Calculated properties

When an O atom (bonded to 1 In, 1 Ga and 1 Zn; 2.44 Å from the defect) at interstitial H (charge -1; as a hydroxyl; nearest metals In at 2.5 Å, In at 2.7 Å, Zn at 2.7 Å, In at 2.7 Å and In at 2.9 Å) in InGaZnO4 in a low-density amorphous state at 5.53 g/cm³ is calculated with r2SCAN (remark: not checked against measurements; a learned potential made the glass; metals trap two of the electrons, and in HSE06 such forms are almost never as stable as charge +1; includes a lasting rearrangement of the glass; without the cell's charged background, about 0.2 eV higher per unit of positive charge; with the core hole its sign may differ), the initial-state O 1s binding-energy shift (relative to its element's mean in the defect-free film) is -0.26 eV and the initial-state O 1s binding-energy shift (relative to the same atom without the defect) is -0.08 eV.